First-principles data

crystal & case & method & remark & aluminum 2p3/2 core-electron binding energy shift (ΔCEBE) from the same level in the substrate [eV] & Al 2p3/2 CLS in the initial-state approximation, relative to the substrate peak [eV] & ΔBE_final(Al 2p3/2) vs. substrate peak [eV] \\
\hline
fluorinated α-Al2O3(0001), with 15.3 bridging F per nm² & surface Al atom (bonded to 3 F and 3 O; 0.8 Å below the surface's top heavy atom; one of 14 alike) & r2SCAN ΔSCF on r2SCAN+rVV10 geometries & its lab check passed, but had no case like this & 0.40 & -0.04 & 0.44 \\